Formula, Symmetry, Case, Method, Remark, EA [eV]
In2GaSe2S, Cm, "freestanding sheet, 1L nanosheet", PBE+D3, doubtful, 4.2